{"formula": "gaseous AlC6H20PSi2 in the saturated vapor over solid Al3(C6H18PSi2)3H6 (C6H18PSi2 has SMILES C[Si](C)(C)[P-][Si](C)(C)C)", "case": "molecular crystal, space group P63", "xc": "PBE0-D4//rev-vdW-DF2", "remark": "the same calculation in rev-vdW-DF2 missed its lab check on differences between like compounds; melting and decomposition are ignored; this method overstates metal-organics' vapor pressures, on average over tenfold", "mole fraction at the temperature giving a vapor pressure of 1 Torr": 3.4e-07}
{"formula": "amorphous ternary oxide containing indium and zinc in a mole ratio of 2 to 1", "case": "O atom (bonded to 4 In; 3.49 Å from the defect) at interstitial H (charge -1; as a hydroxyl; nearest metals Zn at 2.4 Å, In at 2.6 Å, In at 2.7 Å, Zn at 2.8 Å and In at 2.9 Å)", "xc": "LAK on r2SCAN geometries", "remark": "such values missed their lab check; a learned potential made the glass; it may ionize in a larger cell; metals trap two of the electrons, and in HSE06 such forms are almost never as stable as charge +1; includes a lasting rearrangement of the glass", "C_Q(¹⁷O) [MHz]": -2.39}